When Na2CoP2O7 (C2/c) is calculated with hybrid DFT (HSE06), the magnetic moment is 0.00 μB/atom.